Computed values

SOGGA predicts that a substitutional gold impurity at the cobalt site in Al₄Ni₃Co (Pmmm) (substitution level 1/4) has a density of electronic states g(E) within roughly 0.4 eV on either side of the Fermi level of 0.490 states/eV per atom, a near-E_F spin polarization of -2.85 %, a total spin magnetic moment of the cell of 0.950 μ_B and a largest single-site spin moment (m_max) of 0.343 μ_B.
vdW-DF3-opt2 predicts that a (110) film of Sc2HfGa (about 9 Å thick (on the ordered crystal's own axes), with Al for the outermost Ga) has a calculated bandgap energy of 0.00 eV.
vdW-DF-cx predicts that a neutral scandium antisite on the iridium site in B2 IrSc (Pm3̄m) (in the iridium-rich limit, using a cell of 32 atoms) (remark: doubtful: it includes the strain energy of another functional's geometry) has a formation energy of 4.40 eV.
HSE06 predicts that NiLi₂O₃ (C2/m) has a calculated width of the largest electronic gap close to E_F of 2.977 eV and a calculated gap between the highest occupied and lowest unoccupied levels of 2.977 eV.
PBEsol predicts that AlCr (Imma) has a density of electronic states g(E) within roughly 0.4 eV on either side of the Fermi level of 0.755 states/eV per atom.
PET-OMat-S (machine-learned potential) gives RuKO₃ (R3̄m) a C44 of 14.74 GPa, a polycrystalline Poisson's ratio ν (Hill average) of 0.305, a polycrystalline longitudinal sound velocity of 4.827 km s⁻¹, a transverse elastic wave velocity in the polycrystal of 2.555 km s⁻¹ and a Debye temperature from elastic constants of 345.9 K.
PBEsol+DMFT predicts that a neutral Co-on-Hf antisite in HfCoNi4 (F-43m) (24-atom cell) has a maximum long-time d-shell magnetic moment in the paramagnetic phase of 1.487 μ_B and a largest equal-time local magnetic moment of any d shell of 1.804 μ_B.
HISS gives a (110)-oriented ZnCoMn₂ surface (P4mm) (8.0-Å-thick slab) a net magnetic moment μ of 2.40 Bohr magnetons per atom.
HSE06 gives AlCuCoRu (F4̄3m) a calculated bandgap energy of 0.00 eV.
LDA predicts that a (010)-oriented AlGa₂AsSe₃ surface (Cm) (3.9-Å-thick slab) has a CBM depth below vacuum of 3.50 eV.
HSE06 gives a substitutional nitrogen impurity at the arsenic site (site 2 of 2) in In₄P₂AsSb (Amm2) (substitution level 1/4) a calculated gap between the highest occupied and lowest unoccupied levels of 0.118 eV.
r2SCAN gives a (111)-oriented Sc₆Mg₂N surface (Fm3̄m) (20.9-Å-thick slab) a density of electronic states g(E) within roughly 0.2 eV on either side of the Fermi level of 0.984 states/eV per atom.
HSE06 predicts that a substitutional carbon impurity at the phosphorus site in Al₂NP (Pmc2₁) (12.5% C doping) has a calculated width of the largest electronic gap close to E_F of 1.227 eV and a calculated gap between the highest occupied and lowest unoccupied levels of 0.000 eV.
r2SCAN+SOC gives La4Pd4ZnSn3 (Pm) (remark: doubtful: it includes the strain energy of another functional's geometry) a formation energy from the elements of -0.91 eV/atom.
r2SCAN predicts that a (112̄0)-oriented NiCo₃Ru₂ surface (P3m1) (7.8-Å-thick slab) has a calculated bandgap energy of 0.00 eV.
r2SCAN predicts that a substitutional tungsten impurity at the mercury site in stannite SnHgCu₂Te₄ (substitution level 1/4) has a lattice parameter along the a axis of 6.265 Å, a unit-cell parameter c of 12.30 Å, an average distance from the dopant site to its 4 nearest neighbors of 2.606 Å and a ΔV_atom/V_atom of -0.360 %.
HSE06 gives a (100)-oriented Sn₄Rh₃ surface (C2/m) (18.8-Å-thick slab) a WF of 4.20 eV.
MACE-MPA-0 (machine-learned potential) gives InIrO₄ (I4₁md) (remark: without LO-TO splitting) a top zone-centre optical mode of 687 cm^-1.
r2SCAN predicts that cobaltite (CoAsS) has a calculated direct gap E_g,dir of 1.435 eV.
r2SCAN gives a (110)-oriented AlCo₂W surface (P4/mmm) (7.6-Å-thick slab) a surface energy per unit area of 3.06 J m⁻².
r2SCAN gives a (112̄0)-oriented GaCuMn surface (P6̄m2) (10.2-Å-thick slab) a WF of 4.62 eV.
r2SCAN predicts that a (110)-oriented CuAg surface (P4/mmm) (4.1-Å-thick slab) (remark: doubtful) has a WF of 4.45 eV.
rVV10 predicts that a (100)-oriented Rh₂LaP₂ surface (P4/nmm) (12.5-Å-thick slab) (remark: doubtful: it includes the strain energy of another functional's geometry) has a surface energy per unit area of 1.11 J m⁻².
HSE06 gives a neutral nitrogen interstitial defect in InSc₄C₂S (P6̄m2) (32-atom supercell) a density of electronic states g(E) within roughly 0.4 eV on either side of the Fermi level of 0.202 states/eV per atom.